CaAl₂S₄, two-dimensional crystal by PBEsol => nearest-neighbor distance averaged over all atoms 2.296 Å, vertical distance between the top and bottom atoms 9.425 Å, unit-cell parameter a 3.761 Å, average nearest-neighbor distance at the 6-coordinate Ca site 2.708 Å
ordered In₀.₅Ga₀.₂₅Al₀.₂₅As in Cm, No. 8, cell parameters taken from In₂GaAlP₄ by PBEsol => nearest-neighbor distance averaged over all atoms 2.408 Å, average nearest-neighbor distance at the 4-coordinate As site 2.454 Å
Ge₄N₄OS in Cm, No. 8, under biaxial strain of -3% in the (001) plane, other dimensions fixed by LDA => nearest-neighbor distance averaged over all atoms 1.828 Å, minimum first-shell coordination distance d_min of N 1.809 Å, longest N bond length in the first coordination shell 1.850 Å
Ga2CS in R3m, +2% uniaxial strain along [0001], other dimensions held by PBEsol => nearest-neighbor distance averaged over all atoms 2.094 Å, minimum first-shell coordination distance d_min of C 1.984 Å, longest C bond length in the first coordination shell 2.054 Å